copper metavanadate [No. 2], (010) facet
functional: r2SCAN+U+rVV10
surface formation energy: 0.37 J/m2

TiNb2Co2NiSi3 [No. 62], (111) facet, spin polarisation off
functional: r²SCAN
surface formation energy: 2.70 J/m2

ordered Ga0.875Al0.125Sb [No. 216], (111) facet
functional: r2SCAN+rVV10
remark: may be polar
surface formation energy: 0.91 J/m2

Ta2W3Au2 [No. 139], (001) facet
functional: GGA-PBEsol
surface formation energy: 1.78 J/m2

ordered WTe0.5S1.5 [No. 156], (0001) facet
functional: r²SCAN
surface formation energy: 0.05 J/m2

ordered ZnTe0.2S0.8 [No. 82], (100) facet
functional: r²SCAN
surface formation energy: 0.61 J/m2

KLiGe2O5 [No. 14], (001) facet
functional: r²SCAN
surface formation energy: 0.38 J/m2

AgB3O5 [Pna21], (011) surface
functional: r²SCAN
surface formation energy: 0.66 J/m2

Nb3MoTe2 [No. 99], (001) facet
functional: r2SCAN+rVV10
surface formation energy: 0.25 J/m2

Ca2Cu2Ga [Immm], (013) surface
functional: r²SCAN
surface formation energy: 0.90 J/m2

Zn2I3F [No. 36], (130) facet
functional: r²SCAN
surface formation energy: 0.06 J/m2

Ba8Ga3 [No. 12], (111) facet
functional: r2SCAN+rVV10
surface formation energy: 0.52 J/m2

LiTl3Ag2Mg2Hg2S10 [C222], (501) surface
functional: r²SCAN
surface formation energy: 0.42 J/m2

CsKSn2O3 [R-3m], (0001) surface
functional: r²SCAN
remark: may be polar
surface formation energy: 0.39 J/m2

LiLuTe2 [No. 164], (0001) facet, alternate slab termination
functional: r²SCAN
remark: may be polar
surface formation energy: 0.84 J/m2

CdSb2O6 [No. 149], (0001) facet
functional: r²SCAN
remark: may be polar
surface formation energy: 1.25 J/m2

Au2InBi2 [P63/mmc], (20-21) surface
functional: r2SCAN+rVV10
surface formation energy: 0.65 J/m2

Ba3Pt7Au8 [Cmmm], (010) surface
functional: r²SCAN
surface formation energy: 1.07 J/m2

BaCaPd4Si4 [C2], (021) surface
functional: r²SCAN
surface formation energy: 1.02 J/m2

VW [No. 65], (111) facet
functional: r²SCAN
surface formation energy: 3.43 J/m2

bismuth oxysulfide [No. 58], (010) facet
functional: r2SCAN+rVV10
remark: may be polar
surface formation energy: 1.55 J/m2

ScSb2 [No. 129], (001) facet
functional: r2SCAN+rVV10
remark: perhaps lowered by a distortion
surface formation energy: 0.34 J/m2

Ag5MgBeAl5Te12 [C2], (10-1) surface
functional: r²SCAN
surface formation energy: 0.37 J/m2

LiAgCl2 [No. 166], (10-14) facet
functional: r²SCAN
surface formation energy: 0.18 J/m2